Computed values

According to r²SCAN, Mg3RhAg2In3 (space group P-62m) has an average Bader volume of Mg of 6.7 Å³, an average Bader volume of Rh of 23.7 Å³, an average Bader volume of Ag of 28.7 Å³ and an average Bader volume of In of 24.5 Å³.
At the r²SCAN+U level, Rb3PuV2O8 (space group P-3m1) shows an average Bader volume of Rb of 25.8 Å³, an average Bader volume of Pu of 18.2 Å³, an average Bader volume of V of 7.6 Å³ and an average Bader volume of O of 17.8 Å³.